Simulation summary

## orthorhombic Cu₂CdSnSe₄ (space group Pmm2, #25), [001]–[010] shear strain: +3%
DFT-LDA results
density of states within about 0.2 eV of the Fermi level: 0.103 states/eV per atom
energy relative to the unstrained cell: 1.682 meV/atom
shear stress: 0.751 GPa

## InPd6Te (space group P4/mmm)
r2SCAN-L results
volume: 16.7 Å³ per atom